DFT results

CaCo2SiSb [I4mm] by MACE-MPA-0 (machine-learned potential) => volume 17.0 Å3/atom